Compound; Case; Method; Remark; (4-/3-) transition level above the valence band [eV]
GaSb; v_Ga–Be_Ga pair; r2SCAN meta-GGA; at or just beyond a band edge in HSE06; 0.61